HSE06+D3 predicts that a free-standing 2D crystal of NbS2H (double layer, interlayer rotation 180°, S–S eclipsed across the interface) has a computed smallest direct gap of 3.262 eV and a binding energy per unit area between the two layers of 0.236 J m⁻².